## BaAu2Si in I-42d
r2SCAN meta-GGA results
E_f: -0.56 eV atom⁻¹

## K3NaPa2Se6 in C2/m
r2SCAN+rVV10 results
E_f: -1.61 eV atom⁻¹

## KTc(PO4)2 in R-3
r2SCAN meta-GGA results
E_f: -2.14 eV atom⁻¹

## orthorhombic EuICl in Pnma
r2SCAN+rVV10 results
E_f: -2.38 eV atom⁻¹

## GdDyCCl2 in P3m1
r2SCAN+rVV10 results
E_f: -1.82 eV atom⁻¹

## triclinic CrAc6Ge2S14 in P1
r2SCAN+rVV10 results
E_f: -1.93 eV atom⁻¹

## monoclinic Ag2LiRbTe2 in C2/m
r2SCAN+rVV10 results
E_f: -0.70 eV atom⁻¹

## orthorhombic Pd3Sr3Si2 in Pnma
r2SCAN meta-GGA results
E_f: -0.75 eV atom⁻¹

## rhombohedral SnIn4CaSe8 in R3m
r2SCAN+rVV10 results
E_f: -0.78 eV atom⁻¹

## tetragonal Ru2HfSc in P4/mmm
r2SCAN meta-GGA results
E_f: -0.76 eV atom⁻¹

## tetragonal Rh3RuZr4 in I4/mmm
r2SCAN meta-GGA results
E_f: -0.77 eV atom⁻¹

## monoclinic Ca2SiO4 in C2/c
r2SCAN meta-GGA results
E_f: -3.27 eV atom⁻¹
experiment: Ca2SiO4 (β (larnite), P21/c): formation enthalpy -2255 kJ/mol (298.15 K)

## tetragonal Pr9Sb5O5 in P4/n
r2SCAN+rVV10 results
E_f: -2.38 eV atom⁻¹

## rhombohedral Mg7SBr12 in R-3
r2SCAN+rVV10 results
E_f: -1.67 eV atom⁻¹

## monoclinic Sn2Y6SbSe3 in C2/m
r2SCAN+rVV10 results
E_f: -1.57 eV atom⁻¹

## orthorhombic Cu2CaBa in Amm2
r2SCAN meta-GGA results
E_f: -0.02 eV atom⁻¹

## tetragonal HgHf2 in I4/mmm
r2SCAN meta-GGA results
E_f: -0.17 eV atom⁻¹

## monoclinic Au2Ag5Te4 in C2/m
r2SCAN+rVV10 results
E_f: 0.00 eV atom⁻¹

## orthorhombic Sc4CCl6 in Pbam
r2SCAN meta-GGA results
E_f: -2.10 eV atom⁻¹

## tetragonal GaSc2Y in P4/mmm
r2SCAN meta-GGA results
E_f: -0.29 eV atom⁻¹

## Na3Li3MgI8 in R-3m
r2SCAN+rVV10 results
E_f: -1.37 eV atom⁻¹

## orthorhombic Ru4Nb3Sc in Pmmm
r2SCAN meta-GGA results
E_f: -0.40 eV atom⁻¹

## monoclinic Ga4Pd2Y3 in C2/m
r2SCAN meta-GGA results
E_f: -0.80 eV atom⁻¹

## orthorhombic CuPtRuNb in Pmmm
r2SCAN meta-GGA results
E_f: -0.37 eV atom⁻¹